Calculations on the initial uptake of dimethylbis(methylcyclopentadienyl)hafnium with no inhibitor on a-MoO₃ (4.1 OH/nm², model of Mo native oxide) vs. a-SiO₂ (4.1 OH/nm²) (precursor gas at 10 Pa) with transition-state theory on HSE06-D3(BJ)//r2SCAN+rVV10 (no better than guessing on published processes) (remark: r2SCAN+rVV10 missed its lab check on sticking probabilities; first steps on ideal surfaces, not a film's selectivity; one patch of a glass that a learned potential made; the slab has a lower form; this approach missed its lab check on selectivity; uptake on oxidised Mo is rough) yield a log₁₀(r(oxidised Mo)/r(SiO₂)), T = 150 °C of -1.1, a log₁₀(r(oxidised Mo)/r(SiO₂)), T = 250 °C of -1.0 and a log₁₀(r(oxidised Mo)/r(SiO₂)), T = 350 °C of -0.8.